DFT results

With PBE, we obtain for ReO3 in P6322 (remark: without LO-TO splitting) a maximum zone-center phonon frequency (no LO-TO splitting) of 880 cm^-1.